Computed values

PBEsol+D3(BJ) predicts that KInC2O6 [R-3] (remark: doubtful) has an electron effective mass of 0.97 m0.